First-principles data

Formula & Space group & Method & Result \\
\hline
Li2BeO2 & P21/c & hybrid DFT (HSE06) & calculated minimum direct band gap 7.56 eV \\
AgZn6AlTe2S6 & Cm & hybrid DFT (HSE06) & calculated minimum direct band gap 2.80 eV; calculated E$_g$ (with SOC) 2.73 eV \\
Zr4O6(OH)4·H2O & Cc & hybrid DFT (HSE06) & calculated minimum direct band gap 5.35 eV \\
Mg$_3$Ge$_2$Nb$_2$O$_{12}$ & P$\bar{1}$ & r2SCAN+U & calculated minimum direct band gap 3.47 eV \\